Relaxed structures from a DFT study of Mg on Si's site at the C core of the 90° Shockley partial in SiC (F-43m)

They can include metastable forms and reference structures, such as a clean host or a free molecule. Learned potentials proposed many of the starting structures, and made any amorphous part.

The defect in the dipole's cell (C288MgSi287, charge -2), relaxed in r2SCAN:
576
Lattice="15.0888 -15.1411 0.0158 16.9147 15.1411 -0.0209 0 0 12.3218" pbc="T T T"
Si 17.462 -12.286 0.011
C 12.062 -10.414 0.011
Si 13.831 -9.784 0.011
C 13.829 -7.88 0.007
Si 15.607 -7.257 0.006
Si 10.241 -7.237 0.007
C 15.646 -5.363 0.006
C 20.928 -5.384 0.007
Si 22.702 -4.785 0.024
Si 6.602 -4.692 0.01
Si 17.431 -4.736 0.004
C 22.751 -2.905 0.026
C 27.847 -2.92 0.006
C 6.524 -2.799 0.005
C 17.533 -2.847 0.001
Si 2.875 -2.196 0.011
Si 14.031 -2.198 0.003
C 2.621 -0.309 0.031
C 14.288 -0.314 0.004
Si 0.812 0.322 0.003
Si 6.051 0.362 0.016
C 16.269 2.21 -0.002
Si 18.073 2.84 -0.005
Si 12.823 2.898 0.001
C 18.151 4.731 0.002
C 23.551 4.678 0.032
C 12.867 4.763 0.006
Si 19.955 5.35 0.007
Si 25.37 5.347 0.027
Si 14.631 5.377 0.004
C 9.342 7.24 -0.002
C 14.638 7.253 0.007
C 19.968 7.251 0.003
Si 11.106 7.853 0.021
Si 16.403 7.887 0.001
Si 21.762 7.884 0.008
C 11.083 9.712 0.049
C 16.366 9.771 -0.004
C 21.732 9.79 -0.004
Si 12.829 10.359 0.007
Si 18.13 10.408 -0.007
C 18.034 12.296 -0.016
Si 10.912 0.501 0.138
Si 23.525 2.732 0.089
Si 24.525 -2.316 0.174
C 25.051 -0.501 0.607
Si 8.813 0.506 1.167
C 26.6 -0.482 1.306
C 9.41 -2.726 1.448
C 13.067 -12.94 1.544
Si 14.812 -12.301 1.549
C 14.744 -10.407 1.548
C 20.035 -10.367 1.53
Si 16.504 -9.775 1.547
C 11.152 -7.855 1.546
C 16.494 -7.886 1.545
C 21.779 -7.883 1.538
Si 18.261 -7.254 1.544
Si 12.932 -7.245 1.548
C 18.29 -5.373 1.544
C 7.549 -5.286 1.547
C 12.974 -5.34 1.547
Si 20.064 -4.757 1.546
Si 9.368 -4.658 1.508
Si 14.773 -4.727 1.547
C 20.139 -2.88 1.541
C 14.878 -2.834 1.549
Si 11.336 -2.151 1.527
Si 16.693 -2.205 1.541
C 22.134 -0.412 1.493
C 16.926 -0.32 1.528
Si 18.752 0.309 1.501
Si 30.171 0.313 1.509
C 3.269 2.229 1.533
C 13.644 2.219 1.542
C 18.943 2.196 1.53
C 8.45 2.32 1.466
Mg 26.225 2.681 1.524
Si 15.422 2.848 1.542
Si 20.784 2.796 1.538
Si 4.986 2.904 1.516
Si 10.201 2.947 1.525
C 15.494 4.735 1.543
C 20.843 4.706 1.544
C 10.221 4.795 1.539
C 26.251 4.851 1.539
Si 6.699 5.402 1.508
Si 11.991 5.381 1.545
Si 17.277 5.366 1.542
C 17.292 7.257 1.542
C 22.669 7.253 1.55
Si 13.75 7.874 1.548
Si 19.075 7.888 1.541
C 13.716 9.746 1.549
C 19.043 9.785 1.536
Si 15.465 10.395 1.536
Si 20.824 10.429 1.535
C 15.375 12.273 1.523
Si 17.109 12.93 1.523
C 16.894 14.818 1.517
Si 11.108 -9.792 1.552
Si 23.549 -7.292 1.551
Si 7.551 -7.227 1.559
C 23.544 -5.447 1.56
Si 25.294 -4.832 1.627
C 3.827 -2.813 1.555
Si 21.912 -2.279 1.555
Si 26.966 -2.31 1.553
Si 5.611 -2.143 1.568
C 5.339 -0.255 1.613
C 11.754 -0.297 1.59
Si 3.482 0.343 1.563
Si 13.497 0.328 1.56
Si 22.665 5.318 1.569
C 11.991 7.241 1.557
C 25.265 -2.994 1.718
C 24.158 2.03 1.662
Si 23.875 0.233 1.856
C 9.091 -0.274 2.893
Si 8.6 -2.102 3.022
C 29.294 -0.348 3.014
Si 21.324 0.267 3.024
Si 27.419 0.299 2.988
Si 7.58 2.948 3.015
C 7.583 4.802 3.042
C 15.728 -12.927 3.088
Si 17.468 -12.288 3.091
C 12.058 -10.419 3.086
C 17.401 -10.402 3.087
Si 13.828 -9.787 3.085
Si 19.151 -9.762 3.081
C 8.433 -7.851 3.113
C 13.829 -7.884 3.085
C 19.134 -7.89 3.083
Si 15.607 -7.259 3.085
Si 20.896 -7.275 3.081
Si 10.236 -7.228 3.08
C 15.647 -5.366 3.085
C 20.903 -5.42 3.086
C 10.258 -5.292 3.072
Si 22.67 -4.846 3.093
Si 12.081 -4.702 3.086
Si 17.43 -4.737 3.084
Si 6.654 -4.635 3.095
C 22.671 -3.026 3.091
C 17.53 -2.85 3.082
C 27.85 -2.906 3.101
C 12.164 -2.801 3.097
C 6.646 -2.664 3.092
Si 2.868 -2.199 3.088
Si 14.022 -2.191 3.091
Si 19.32 -2.226 3.079
C 2.628 -0.308 3.087
C 14.291 -0.308 3.113
C 19.528 -0.341 3.061
Si 0.824 0.323 3.069
Si 10.863 0.347 3.092
Si 16.098 0.322 3.088
C 11.014 2.238 3.06
C 16.276 2.21 3.08
C 21.597 2.153 3.123
C 5.827 2.352 3.068
Si 18.079 2.838 3.077
Si 29.027 2.804 3.072
Si 12.789 2.854 3.077
C 12.847 4.734 3.084
C 18.156 4.733 3.08
C 23.545 4.678 3.128
Si 25.37 5.341 3.063
Si 9.345 5.4 3.074
Si 14.62 5.362 3.083
Si 19.961 5.353 3.084
C 14.63 7.242 3.086
C 9.341 7.251 3.083
C 19.978 7.262 3.081
Si 11.11 7.849 3.103
Si 16.399 7.881 3.082
Si 21.777 7.901 3.085
C 11.093 9.697 3.13
C 16.362 9.767 3.077
C 21.764 9.83 3.076
Si 12.828 10.363 3.093
Si 18.126 10.405 3.074
C 18.029 12.293 3.064
Si 14.468 12.919 3.055
Si 6.015 0.501 3.215
C 27.353 2.111 3.207
Si 23.494 2.734 3.177
Si 24.353 -2.343 3.27
C 23.832 -0.525 3.732
Si 8.106 0.512 4.251
C 22.292 -0.508 4.409
C 26.727 -0.403 4.55
C 8.44 2.322 4.549
C 13.082 -12.934 4.633
Si 14.824 -12.301 4.633
C 14.744 -10.407 4.628
C 20.034 -10.364 4.63
Si 11.148 -9.791 4.619
Si 16.505 -9.775 4.627
C 11.141 -7.871 4.622
C 16.493 -7.887 4.626
C 21.78 -7.882 4.622
Si 12.933 -7.253 4.622
Si 18.259 -7.256 4.623
Si 23.549 -7.284 4.638
Si 7.545 -7.223 4.639
C 12.972 -5.351 4.622
C 18.288 -5.377 4.625
C 23.544 -5.433 4.646
C 7.546 -5.287 4.639
Si 20.061 -4.768 4.624
Si 9.364 -4.662 4.623
Si 14.773 -4.732 4.624
C 20.132 -2.897 4.623
C 3.809 -2.832 4.623
C 14.882 -2.842 4.625
C 9.402 -2.729 4.62
Si 21.905 -2.33 4.612
Si 26.956 -2.273 4.631
Si 16.694 -2.206 4.623
Si 5.575 -2.144 4.629
C 16.929 -0.321 4.624
Si 3.42 0.335 4.646
Si 13.432 0.339 4.649
Si 18.732 0.313 4.607
Si 30.158 0.317 4.568
C 3.262 2.229 4.622
C 13.631 2.221 4.622
C 18.923 2.203 4.629
Si 15.419 2.845 4.619
Si 20.751 2.816 4.633
Si 26.372 2.789 4.615
Si 4.982 2.909 4.62
Si 10.195 2.902 4.598
C 15.492 4.733 4.623
C 20.834 4.72 4.632
C 26.282 4.711 4.618
C 10.217 4.767 4.609
Si 22.655 5.333 4.644
Si 6.701 5.4 4.594
Si 11.985 5.371 4.627
Si 17.276 5.363 4.621
C 11.989 7.234 4.639
C 17.29 7.253 4.621
C 22.664 7.26 4.633
Si 13.75 7.868 4.627
Si 19.073 7.884 4.62
C 13.718 9.739 4.627
C 19.039 9.778 4.614
Si 15.464 10.397 4.616
Si 20.817 10.42 4.614
C 15.373 12.281 4.603
Si 17.111 12.932 4.602
C 16.898 14.822 4.586
Si 25.302 -4.827 4.684
C 25.275 -2.984 4.74
Si 11.293 -2.154 4.652
C 5.166 -0.281 4.682
C 11.572 -0.268 4.696
C 24.556 2.136 4.737
Si 24.985 0.26 4.941
C 7.827 -0.281 5.961
Si 21.512 0.26 6.049
Si 8.319 -2.137 6.094
C 19.626 -0.34 6.105
C 29.362 -0.341 6.123
Si 27.559 0.268 6.075
C 21.681 2.156 6.142
C 5.88 2.257 6.143
Si 29.047 2.821 6.148
Si 7.591 2.935 6.102
C 7.582 4.79 6.128
Si 9.347 5.387 6.148
C 18.033 12.296 6.146
Si 14.469 12.911 6.14
C 15.73 -12.927 6.174
Si 17.468 -12.285 6.174
C 12.058 -10.417 6.169
C 17.402 -10.397 6.168
Si 13.836 -9.784 6.168
Si 19.151 -9.743 6.163
C 8.442 -7.878 6.178
C 13.825 -7.884 6.167
C 19.14 -7.87 6.164
Si 15.607 -7.257 6.166
Si 20.908 -7.254 6.162
Si 10.241 -7.246 6.162
C 15.645 -5.364 6.167
C 20.929 -5.383 6.168
C 10.271 -5.326 6.151
Si 22.702 -4.785 6.184
Si 6.601 -4.691 6.174
Si 12.088 -4.718 6.162
Si 17.431 -4.736 6.165
C 22.752 -2.904 6.186
C 27.847 -2.923 6.168
C 6.524 -2.798 6.169
C 12.192 -2.823 6.162
C 17.536 -2.847 6.163
Si 2.876 -2.196 6.172
Si 14.03 -2.199 6.164
Si 19.336 -2.221 6.154
C 2.622 -0.309 6.194
C 14.288 -0.315 6.166
Si 0.815 0.322 6.165
Si 16.087 0.322 6.155
Si 6.052 0.362 6.177
C 16.266 2.21 6.164
C 27.266 2.158 6.182
C 11.069 2.346 6.154
Si 18.069 2.841 6.162
Si 23.552 2.75 6.219
Si 12.822 2.898 6.162
C 18.15 4.733 6.165
C 23.55 4.68 6.19
C 12.867 4.763 6.167
Si 25.359 5.323 6.156
Si 14.63 5.377 6.164
Si 19.953 5.353 6.168
C 9.342 7.24 6.159
C 14.637 7.253 6.167
C 19.966 7.253 6.165
Si 11.107 7.852 6.181
Si 16.403 7.887 6.161
Si 21.759 7.884 6.168
C 11.083 9.711 6.209
C 16.365 9.772 6.157
C 21.731 9.79 6.158
Si 12.83 10.356 6.166
Si 18.129 10.408 6.154
Si 24.525 -2.322 6.331
Si 10.912 0.501 6.299
C 25.054 -0.505 6.766
Si 8.812 0.506 7.327
C 26.591 -0.499 7.473
C 9.409 -2.73 7.61
C 8.45 2.32 7.627
C 13.064 -12.937 7.704
Si 14.821 -12.299 7.709
C 14.744 -10.407 7.709
C 20.037 -10.366 7.691
Si 11.133 -9.813 7.712
Si 16.508 -9.774 7.708
C 11.131 -7.887 7.707
C 16.494 -7.885 7.706
C 21.779 -7.883 7.699
Si 12.928 -7.259 7.709
Si 18.262 -7.252 7.705
Si 23.549 -7.293 7.712
Si 7.548 -7.235 7.72
C 12.966 -5.353 7.708
C 18.293 -5.37 7.705
C 23.544 -5.448 7.721
C 7.549 -5.294 7.708
Si 20.068 -4.753 7.707
Si 9.367 -4.663 7.669
Si 14.77 -4.732 7.708
C 20.149 -2.871 7.702
C 3.827 -2.813 7.716
C 14.876 -2.838 7.71
Si 21.926 -2.271 7.716
Si 26.966 -2.329 7.715
Si 11.335 -2.153 7.688
Si 16.694 -2.205 7.702
Si 5.61 -2.141 7.729
C 22.168 -0.384 7.652
C 16.93 -0.319 7.689
Si 3.485 0.344 7.724
Si 13.495 0.327 7.721
Si 18.758 0.31 7.661
Si 30.172 0.313 7.669
C 3.276 2.229 7.693
C 13.641 2.219 7.703
C 18.953 2.198 7.692
Si 26.279 2.723 7.707
Si 15.418 2.849 7.704
Si 20.797 2.801 7.698
Si 4.991 2.905 7.677
Si 10.2 2.947 7.686
C 15.493 4.736 7.705
C 20.846 4.708 7.706
C 26.244 4.668 7.699
C 10.221 4.795 7.7
Si 22.662 5.322 7.73
Si 6.7 5.403 7.669
Si 11.991 5.381 7.707
Si 17.275 5.368 7.704
C 11.991 7.241 7.718
C 17.29 7.258 7.703
C 22.668 7.251 7.711
Si 13.75 7.873 7.709
Si 19.073 7.89 7.702
C 13.716 9.745 7.71
C 19.042 9.786 7.697
Si 15.464 10.396 7.697
Si 20.822 10.43 7.696
C 15.372 12.279 7.683
Si 17.109 12.931 7.683
C 16.892 14.82 7.678
Si 25.294 -4.837 7.788
C 5.34 -0.254 7.774
C 11.753 -0.299 7.751
C 24.381 2.105 7.82
C 25.263 -2.998 7.877
Si 23.923 0.233 8.032
C 9.091 -0.275 9.054
Si 27.396 0.267 9.122
C 15.739 -12.927 9.241
Si 17.476 -12.286 9.249
C 12.055 -10.425 9.249
C 17.403 -10.401 9.247
Si 13.834 -9.789 9.25
Si 19.153 -9.76 9.242
C 13.826 -7.888 9.247
C 19.135 -7.888 9.244
Si 15.607 -7.259 9.247
Si 20.898 -7.273 9.242
Si 10.237 -7.237 9.247
C 15.646 -5.367 9.246
C 20.905 -5.418 9.247
C 10.256 -5.3 9.232
Si 12.079 -4.707 9.248
Si 17.431 -4.736 9.245
C 17.533 -2.849 9.242
Si 2.868 -2.198 9.249
Si 19.326 -2.223 9.24
Si 8.599 -2.103 9.182
C 2.63 -0.308 9.246
C 19.541 -0.337 9.219
C 29.282 -0.339 9.17
Si 0.827 0.323 9.229
Si 16.098 0.322 9.247
Si 21.341 0.269 9.182
C 11.013 2.238 9.221
C 16.275 2.211 9.239
C 27.245 2.161 9.199
C 5.829 2.353 9.23
Si 18.079 2.839 9.234
Si 29.039 2.809 9.222
Si 7.581 2.949 9.176
Si 12.787 2.854 9.238
C 12.846 4.734 9.246
C 18.156 4.734 9.24
C 7.583 4.802 9.204
Si 9.345 5.4 9.235
Si 14.619 5.363 9.244
Si 19.96 5.355 9.245
C 14.63 7.243 9.247
C 9.341 7.251 9.244
C 19.977 7.263 9.241
Si 16.398 7.882 9.242
Si 21.775 7.901 9.247
C 16.362 9.767 9.237
C 21.763 9.83 9.236
Si 18.126 10.406 9.235
C 18.029 12.294 9.224
Si 14.465 12.919 9.217
C 8.442 -7.881 9.257
Si 22.672 -4.845 9.254
Si 6.652 -4.634 9.252
C 22.676 -3.021 9.252
C 27.85 -2.91 9.261
C 12.162 -2.805 9.257
C 6.646 -2.663 9.251
Si 14.021 -2.193 9.252
C 14.29 -0.308 9.273
Si 10.862 0.347 9.252
C 21.652 2.155 9.26
C 23.548 4.68 9.292
Si 25.361 5.32 9.256
Si 11.11 7.848 9.264
C 11.093 9.696 9.291
Si 12.829 10.358 9.255
Si 24.359 -2.344 9.433
Si 6.016 0.502 9.376
Si 23.546 2.752 9.36
C 23.841 -0.515 9.898
Si 8.106 0.511 10.412
C 22.298 -0.505 10.569
C 26.725 -0.405 10.693
Si 30.161 0.315 10.73
C 8.44 2.321 10.711
C 16.9 14.82 10.741
C 13.091 -12.936 10.762
Si 14.829 -12.301 10.778
C 14.745 -10.407 10.789
C 20.034 -10.364 10.791
Si 11.15 -9.791 10.799
Si 16.506 -9.774 10.788
C 11.142 -7.871 10.785
C 16.493 -7.886 10.787
C 21.78 -7.882 10.783
Si 12.933 -7.253 10.788
Si 18.26 -7.255 10.784
Si 23.549 -7.283 10.799
Si 7.545 -7.223 10.795
C 12.972 -5.351 10.783
C 18.288 -5.376 10.786
C 23.545 -5.433 10.807
C 7.546 -5.287 10.788
Si 20.062 -4.767 10.785
Si 25.301 -4.827 10.847
Si 9.364 -4.662 10.783
Si 14.773 -4.732 10.786
C 20.134 -2.895 10.784
C 3.809 -2.832 10.784
C 14.883 -2.842 10.785
C 9.402 -2.73 10.779
Si 21.908 -2.329 10.775
Si 26.956 -2.273 10.791
Si 11.293 -2.154 10.812
Si 16.695 -2.206 10.783
Si 5.575 -2.144 10.789
C 5.166 -0.281 10.842
C 16.93 -0.321 10.782
Si 3.42 0.335 10.807
Si 13.432 0.339 10.809
Si 18.734 0.314 10.764
C 3.262 2.229 10.782
C 13.632 2.221 10.782
C 18.93 2.203 10.774
Si 15.419 2.846 10.779
Si 20.761 2.814 10.78
Si 26.38 2.788 10.806
Si 4.982 2.91 10.781
Si 10.194 2.902 10.76
C 15.492 4.733 10.783
C 20.837 4.718 10.788
C 26.285 4.71 10.786
C 10.217 4.767 10.771
Si 22.658 5.332 10.819
Si 6.701 5.401 10.755
Si 11.985 5.371 10.788
Si 17.276 5.363 10.781
C 11.989 7.234 10.8
C 17.29 7.253 10.781
C 22.664 7.26 10.79
Si 13.75 7.868 10.789
Si 19.073 7.884 10.782
C 13.718 9.739 10.789
C 19.039 9.778 10.774
Si 15.464 10.396 10.776
Si 20.817 10.42 10.775
C 15.374 12.28 10.76
Si 17.112 12.931 10.761
C 25.275 -2.983 10.904
C 11.572 -0.268 10.855
C 24.564 2.139 10.912
Si 24.993 0.262 11.122
C 7.826 -0.281 12.122
Si 21.499 0.258 12.216
Si 27.584 0.279 12.212
C 27.395 2.099 12.164
C 15.722 -12.927 12.329
C 17.401 -10.398 12.329
Si 19.149 -9.743 12.324
C 19.14 -7.87 12.325
C 8.434 -7.848 12.321
Si 20.908 -7.255 12.323
C 10.273 -5.317 12.31
Si 12.09 -4.714 12.324
C 12.194 -2.819 12.322
Si 19.332 -2.223 12.316
Si 8.319 -2.136 12.254
C 29.376 -0.355 12.28
C 19.616 -0.343 12.264
Si 16.087 0.322 12.314
C 21.649 2.153 12.285
C 5.879 2.257 12.305
C 11.07 2.346 12.315
Si 29.052 2.812 12.292
Si 7.59 2.935 12.263
C 7.582 4.79 12.289
Si 9.346 5.388 12.31
Si 14.474 12.908 12.302
